Calculated properties

crystal & system & functional & length of the O-Mo bond anchoring it to the surface prior to recoil [angstrom] & pre-recoil Bader charge Q$_B$ of the O that receives the kick [e] & average net atomic charge (Bader) per Mo atom bonded to it before the recoil is applied [e] \\
\hline
monolayer of MoS2, then modified (S replaced by 2 O: 2.9 per nm²) & recoil ejection of O from the surface, topmost O, bonded to 1 surface Mo atom, initial velocity along the outward normal, 1.40 nm² supercell, T = 0 K & r²SCAN & 1.69 & -0.64 & 2.11 \\